AgHg2BSe4 (space group I-4), (110) surface | the study of adsorption in HSE06 (starting from r2SCAN+rVV10's structures) | ΔE_ads(CO) at the HSE06 level: -0.27 eV
Nb3Te4 (space group P63/m), (10-10) surface, slab: large | the study of adsorption in HSE06 (starting from r2SCAN+rVV10's structures) | ΔE_ads(CO) at the HSE06 level: -2.36 eV
MgP2 (space group Pna21), (100) surface | the study of adsorption in HSE06 (starting from r2SCAN+rVV10's structures) | ΔE_ads(CO) at the HSE06 level: -0.37 eV
SiSe₂ (1 0 0) (space group P2₁/c) | the study of adsorption in HSE06 (starting from r2SCAN+rVV10's structures) | ΔE_ads(CO) at the HSE06 level: 0.02 eV
Ag₂HgSiSe₂S₂ (1 0 0) (space group C2) | the study of adsorption in HSE06 (starting from r2SCAN's structures) | ΔE_ads(CO) at the HSE06 level: -0.17 eV
BaPt2SnSb (space group P21/m), (100) surface | the study of adsorption in HSE06 (starting from r2SCAN's structures) | ΔE_ads(CO) at the HSE06 level: -1.133 eV
MgIn₂Te₄ (1 1 0) (space group I4̄) | the study of adsorption in HSE06 (starting from r2SCAN+rVV10's structures) | ΔE_ads(CO) at the HSE06 level: -0.38 eV
TaPdPt₂ (0 0 1) (space group Pmmn) | the study of adsorption in HSE06 (starting from r2SCAN's structures) | ΔE_ads(CO) at the HSE06 level: -1.231 eV
Sc₆MoO₁₂ (0001) (space group R3̄) | the study of adsorption in HSE06 (starting from r2SCAN's structures) | ΔE_ads(CO) at the HSE06 level: -0.20 eV | ΔE_ads(H₂O) at the HSE06 level: -0.70 eV | E_ads(CO) − E_ads(H₂O) (HSE06): 0.50 eV
LaCuOTe (1 0 2) (space group P4/nmm) | the study of adsorption in HSE06 (starting from r2SCAN's structures) | ΔE_ads(CO) at the HSE06 level: -0.36 eV
ordered Ga₀.₇₅Al₀.₂₅Sb (1 0 0) (space group P4̄3m) | the study of adsorption in HSE06 (starting from r2SCAN's structures) | ΔE_ads(CO) at the HSE06 level: -0.05 eV
SbSiTe₃ (0001) (space group R3̄) | the study of adsorption in HSE06 (starting from r2SCAN+rVV10's structures) | ΔE_ads(CO) at the HSE06 level: 0.00 eV